{"compound": "copper", "space_group": "Fm3̄m", "system": "W impurity on the (111) surface, tungsten adatom in a threefold fcc hollow of the terrace, coverage of one atom per 7.6 Å of step, on unreconstructed vicinal (332) with terraces of width 11.7 Å and close-packed B steps exposing triangular microfacets", "method": "PBEsol", "magnetic moment of W [μB]": 2.3}
{"compound": "zirconium", "space_group": "P6₃/mmc", "system": "W diffusing by the vacancy mechanism, substituting for Zr, as a complex with a vacant Zr site", "method": "r2SCAN", "magnetic moment of W (in the lowest state) [μB]": 0.0, "relaxation volume (in the lowest state) [Å³]": -20.3, "shortest W-Zr distance (in the lowest state) [Å]": 2.97}
{"compound": "molybdenum", "space_group": "Im3̄m", "system": "W impurity on the (110) surface, W adsorbed on the terrace of unreconstructed stepped (5 4 1̄), with 11.5 Å terraces and step edges parallel to [11̄1], one adatom every 8.1 Å along the step direction", "method": "PBEsol", "magnetic moment of W [μB]": 0.0}
{"compound": "moly disilicide", "space_group": "I4/mmm", "system": "interstitial W (Wᵢ) diffusion", "method": "r2SCAN", "magnetic moment of W (in the lowest state) [μB]": 0.0, "relaxation volume (in the lowest state) [Å³]": 28.2, "shortest W-Si distance (in the lowest state) [Å]": 2.46, "shortest W-Mo distance (in the lowest state) [Å]": 2.48}